[r²SCAN] CaMgPt2Ge2 (space group P-3m1): Vzz(Ca) = -0.66 ×10²¹ V/m², quadrupole asymmetry parameter for calcium = 0.00, magnitude of the Ca quadrupole coupling constant = 0.654 MHz, highest Ca NQR frequency = 0.140 MHz, Vzz(Mg) = 0.84 ×10²¹ V/m², quadrupole asymmetry parameter for magnesium = 0.00
[r²SCAN] RhGe (space group Pnma): Drude plasma frequency = 4.15 eV, Fermi velocity vF (rms) = 4.71 ×10⁵ m/s, ρ0 × λ = 13.9 ×10⁻¹⁶ Ω m², lowest plasma frequency ωp = 2.56 eV, maximum plasma energy ħω_p = 5.74 eV, product of resistivity and electron mean free path along the most favourable axis = 7.74 ×10⁻¹⁶ Ω m²
[r²SCAN] BaAu (space group Pm-3m): number of electrons in occupied 5p states per Ba atom = 6.0, band center ε_5p − EF of occupied Ba states = -14.36 eV, number of electrons in occupied 5d states per Au atom = 9.9, band center ε_5d − EF of occupied Au states = -4.58 eV
[r²SCAN+rVV10] NiTeS (space group P3m1): energy width ΔE of the hyperbolic window = 0.00 eV, interband ε2 averaged over 800–2500 nm = 38
[HSE06] C26H32CaN2O14P2 (space group P-1): computed Eg^dir = 3.58 eV, computed SOC-corrected band gap = 3.58 eV
[r²SCAN] ZrPtAl2 (space group Cmcm): interband ε2 averaged over 800–2500 nm = 24
[r²SCAN+rVV10] Y4InTe3 (space group Cmmm): CIE 1976 lightness = 65, color coordinate a* = 1, CIELAB b* = 6, CIE 1976 a,b chroma = 6
[r²SCAN] W3CrB3 (space group Cmcm): Vzz(Cr) = 3.41 ×10²¹ V/m², quadrupole asymmetry parameter for chromium = 0.53, magnitude of the Cr quadrupole coupling constant = 12.4 MHz, highest Cr NQR frequency = 6.47 MHz